First-principles data

1. GeHfSiN₄ (Pm, No. 6): GGA-PBEsol crystallographic density Dx 6.094 g/cm3, mean nearest-neighbour distance 1.828 Å, cell parameter a 7.981 Å, cell parameter along the b axis 3.128 Å, unit cell dimension c 8.087 Å, ∠(a, c) of the conventional cell 115.2 degrees
2. HfSnSi₂O₈ (Cm, No. 8): GGA-PBE crystallographic density Dx 5.821 g/cm3, mean nearest-neighbour distance 1.836 Å, cell parameter a 10.39 Å, cell parameter along the b axis 3.803 Å, unit cell dimension c 7.449 Å, ∠(a, c) of the conventional cell 111.1 degrees
3. K4Mg3NiF12 (Im-3m): r²SCAN crystallographic density Dx 3.403 g/cm3, mean nearest-neighbour distance 2.148 Å, cell parameter a 7.956 Å, mean separation ⟨d⟩ between nickel and its 6 closest neighbors 2.004 Å, mean separation ⟨d⟩ between magnesium and its 6 closest neighbors 1.984 Å
4. niobium pentoxide (P2/m, No. 10): GGA-PBEsol crystallographic density Dx 4.592 g/cm3, mean nearest-neighbour distance 1.929 Å, mean separation ⟨d⟩ between niobium and its 6 closest neighbors 1.988 Å; vs observed: density = 4.55 g/cm³ (H-Nb2O5)
5. Ru₂CoCuAl₈ (P4/mmm, No. 123): GGA-PBE crystallographic density Dx 4.545 g/cm3, mean nearest-neighbour distance 2.480 Å, cell parameter a 6.002 Å, unit cell dimension c 5.481 Å, mean separation ⟨d⟩ between copper and its 10 closest neighbors 2.624 Å, mean separation ⟨d⟩ between cobalt and its 10 closest neighbors 2.514 Å
6. body-centered tetragonal indium: GGA-PBEsol crystallographic density Dx 7.457 g/cm3, mean nearest-neighbour distance 3.253 Å; vs observed: density = 7.3 g/cm³ (distorted fcc)
7. SrPd₄Pt (Cmmm, No. 65): GGA-PBEsol crystallographic density Dx 10.81 g/cm3, mean nearest-neighbour distance 2.740 Å, cell parameter a 5.382 Å, cell parameter along the b axis 9.262 Å, unit cell dimension c 4.365 Å, mean separation ⟨d⟩ between platinum and its 6 closest neighbors 2.668 Å
8. ordered Hf₀.₅Ti₀.₅O₂ (I4₁md, No. 109): GGA-PBE crystallographic density Dx 6.872 g/cm3, mean nearest-neighbour distance 1.983 Å, cell parameter a 6.731 Å, unit cell dimension c 6.195 Å, mean separation ⟨d⟩ between titanium and its 6 closest neighbors 1.995 Å, mean separation ⟨d⟩ between hafnium and its 6 closest neighbors 2.081 Å; vs observed: Hf0.5Ti0.5O2 (Pbcn): density = 7.21 g/cm³